First-principles data

With r2SCAN+U, we obtain for MnSiO3 (P21/c) a F_vib including zero-point energy at 50 K of 84 meV atom⁻¹, a F_vib including zero-point energy at 100 K of 83 meV atom⁻¹, a F_vib including zero-point energy at 200 K of 75 meV atom⁻¹, a F_vib including zero-point energy at 298 K of 61 meV atom⁻¹, a F_vib including zero-point energy at 600 K of -15 meV atom⁻¹ and a F_vib including zero-point energy at 1000 K of -169 meV atom⁻¹.
With r2SCAN+rVV10, we obtain for ZnSnSbP (Cc) a F_vib including zero-point energy at 50 K of 31 meV atom⁻¹, a F_vib including zero-point energy at 100 K of 26 meV atom⁻¹, a F_vib including zero-point energy at 200 K of 5 meV atom⁻¹, a F_vib including zero-point energy at 298 K of -26 meV atom⁻¹, a F_vib including zero-point energy at 600 K of -166 meV atom⁻¹ and a F_vib including zero-point energy at 1000 K of -410 meV atom⁻¹.
With r2SCAN, we obtain for orthorhombic BaGe (barium monogermanide) (#63) a F_vib including zero-point energy at 50 K of 17 meV atom⁻¹, a F_vib including zero-point energy at 100 K of 10 meV atom⁻¹, a F_vib including zero-point energy at 200 K of -20 meV atom⁻¹, a F_vib including zero-point energy at 298 K of -61 meV atom⁻¹, a F_vib including zero-point energy at 600 K of -233 meV atom⁻¹ and a F_vib including zero-point energy at 1000 K of -520 meV atom⁻¹.
With r2SCAN, we obtain for tetragonal B2 Fe5 Si1 (#140) a F_vib including zero-point energy at 50 K of 59 meV atom⁻¹, a F_vib including zero-point energy at 100 K of 58 meV atom⁻¹, a F_vib including zero-point energy at 200 K of 50 meV atom⁻¹, a F_vib including zero-point energy at 298 K of 34 meV atom⁻¹, a F_vib including zero-point energy at 600 K of -55 meV atom⁻¹ and a F_vib including zero-point energy at 1000 K of -228 meV atom⁻¹.